Computed values

LaYPd₂O₅ (space group Pm) by SCAN+rVV10 => E_mix (ref. La₂Pd₂O₅ and Y₂Pd₂O₅, both P42/m) 9.108 meV/atom